Simulation summary

We ran PBE0-D3(BJ)//ωB97X-D3(BJ) on the gas-phase reaction Ru(C2H5)Cp(CO)2 + Si(NH2)(OSiH3)3 → Ru(NHSi(OSiH3)3)Cp(CO)2 + C2H6 (second reactant: a molecular model of an amino group on oxide; surface modeled: silicon oxynitride) (remark: not checked against measurements) and found that its transition-state enthalpy at 298 K (relative to the separated reactants, singlet path, step 2 of 3) is 72.2 kJ/mol.
We ran PBE0-D3(BJ)//ωB97X-D3(BJ) on the gas-phase ligand exchange Rh(EtCp)(cod) + AlCl3 → Rh(cod)Cl + Al(EtCp)Cl2 (cod: 1,5-cyclooctadiene) (remark: not checked against measurements) and found that its transition-state enthalpy at 298 K (relative to the separated reactants, singlet path, step 1 of 2) is -17.3 kJ/mol.
When the homogeneous gas reaction in which Pt(CH2CHCH2)2 and GeH4 swap ligands to yield PtH(CH2CHCH2) and GeH3CH2CHCH2 is calculated with r²SCAN-D4//ωB97X-D3(BJ) (remark: not checked against measurements), the transition-state enthalpy at 298 K (relative to the separated reactants, singlet path, step 2 of 2) is 68.2 kJ/mol.
We ran PBE0-D3(BJ)//ωB97X-D3(BJ) on the gas-phase reaction Ta(OH)3I2 + H2O → Ta(OH)4I + HI (remark: the same calculation in ωB97M-V missed its lab check on activation energies) and found that its transition-state enthalpy at 298 K (relative to the separated reactants, singlet path, step 2 of 2) is -25.4 kJ/mol.
We ran PW6B95-D3(BJ)//ωB97X-D3(BJ) on the gas-phase ligand transfer Ta(N(CH3)2)5 + SiH2Cl2 -> Ta(N(CH3)2)4Cl + SiH2ClN(CH3)2 (remark: not checked against measurements) and found that its transition-state enthalpy at 298 K (relative to the separated reactants, singlet path, step 2 of 2) is -29.7 kJ/mol.
We ran PBE0-D3(BJ)//ωB97X-D3(BJ) on the gas-phase acac-for-silyl exchange Pt(acac)2 + SiHCl3 → Pt(SiCl3)(acac) + Hacac (Hacac: acetylacetone (enol), acac: acetylacetonate) (remark: not checked against measurements) and found that its transition-state enthalpy at 298 K (relative to the separated reactants, singlet path, step 2 of 2) is 27.6 kJ/mol.
We ran r²SCAN-D4//ωB97X-D3(BJ) on the gas-phase ligand exchange Pt(acac)2 + BCl3 → Pt(acac)Cl + BCl2OC(CH3)(CHC(CH3)(O)) (acac: acetylacetonate) (remark: not checked against measurements) and found that its transition-state enthalpy at 298 K (relative to the separated reactants, singlet path, step 2 of 2) is 1.6 kJ/mol.
We ran PW6B95-D3(BJ)//ωB97X-D3(BJ) on the gas-phase ligand exchange between Co(acac)2 and SiH2I2 yielding Co(acac)I and SiH2IOC(CH3)(CHC(CH3)(O)) (acac: acetylacetonate) (remark: not checked against measurements) and found that its transition-state enthalpy at 298 K (relative to the separated reactants, quartet path, step 2 of 2) is 3.6 kJ/mol.